Q: What does r²SCAN give for Cs₂AgAlF₆ (P4/mmm)?
A: The theoretical band gap is 3.0 eV.

Task: estimate the r2SCAN+U result for CaMn2O4-type Mn₃O₄.
Answer: theoretical band gap 1.3 eV

Q: What does r2SCAN+rVV10 give for Ba(OH)F·H₂O (Pmm2)?
A: The theoretical band gap is 5.4 eV.

Q: What does HSE06 give for K₄PdSn₄ (I4̄)?
A: The theoretical band gap is 0.8 eV.